Q: What does GGA-PBEsol give for HgZn3S2Se2 (space group Amm2) (+2% biaxial strain in the (010) plane, other dimensions held)?
A: The mean distance to the closest neighbouring atom is 2.418 angstrom, the distance from selenium to the closest atom in its first coordination shell is 2.472 angstrom and the longest Se bond length in the first coordination shell is 2.620 angstrom.

Q: What does PBE+D3(BJ) give for 1T-platinum disulfide (space group P-3m1, trigonal) (in the PtSe2 lattice)?
A: The mean distance to the closest neighbouring atom is 2.450 angstrom and the average distance from the S site to its 3 nearest neighbors is 2.450 angstrom.